[r²SCAN+rVV10] A15 W(110) grown on monoclinic Cu6Sn5(100): work per unit area to separate the interface into two free surfaces = 3.87 J/m2, d_min (film–substrate) = 2.61 angstrom, Φ(film) − Φ(substrate) = 0.264 eV
[r²SCAN+rVV10] P63/mmc Mg(0001) on P63mc GaN(11-20), fit 4: d_min (film–substrate) = 2.02 angstrom, interface dipole potential = -0.875 eV